Computed values

| Compound | Space group | Theory | Calculated density [g/cm³] | Cohesive energy (E_coh) [eV per atom] | Density of states at the Fermi level [per eV per atom] |
|---|---|---|---|---|---|
| K2Hg7 | P-3m1, no. 164 | r2SCAN+rVV10 | 9.77 | 1.02 | 0.321 |